Computed values

In experiments on Cu2V2O7 (Fdd2), the density is 3.969 g/cm³ (α, single crystal, measured density). hybrid DFT (HSE06) gives Cu2V2O7 (space group Fdd2) a calculated least direct gap of 3.60 eV, a density of 3.95 g/cm³ and an energy above competing phases of 12 meV/atom.